LiNi4Sb in F-43m; hybrid DFT (HSE06) (remark: doubtful: it includes the strain energy of another functional's geometry); heat of formation -0.03 eV atom⁻¹
PbCdSe2 in #129; DFT-PBEsol; heat of formation -0.48 eV atom⁻¹
Mg4Al in #71; hybrid DFT (HSE06); heat of formation 0.02 eV atom⁻¹
Hf4Ta2Nb2SiGe3 in #5; OFR2 (remark: doubtful: it includes the strain energy of another functional's geometry); heat of formation -0.64 eV atom⁻¹
In3Sn in #59; rev-vdW-DF2 (remark: doubtful: it includes the strain energy of another functional's geometry); heat of formation 0.01 eV atom⁻¹
SrAg4P2 in R-3m; DFT-PBEsol; heat of formation -0.30 eV atom⁻¹
CaPbTe2 in R-3m; MS1; heat of formation -1.03 eV atom⁻¹
antiperovskite Sc3AlC in #221; SCAN+rVV10; heat of formation -0.71 eV atom⁻¹
V3Cu2 in #139; hybrid DFT (HSE06) (remark: doubtful: it includes the strain energy of another functional's geometry); heat of formation 0.04 eV atom⁻¹
kesterite-type Li2CuPS4; RPA@r²SCAN; heat of formation -0.92 eV atom⁻¹
Sc2BiSb5S12 in #1; DFT-PBEsol; heat of formation -0.67 eV atom⁻¹
kesterite Cu2CdGeS4; vdW-DF-C09; heat of formation -0.56 eV atom⁻¹
Mg2NBr in #166; DFT (r2SCAN); heat of formation -1.22 eV atom⁻¹
MgCdZn3S5 in #160; r²SCAN+rVV10; heat of formation -1.10 eV atom⁻¹
Sr2Ag2SiGe in #99; DFT (r2SCAN); heat of formation -0.35 eV atom⁻¹
ZrVC2 in #194; hybrid DFT (HSE06) (remark: doubtful: it includes the strain energy of another functional's geometry); heat of formation -0.67 eV atom⁻¹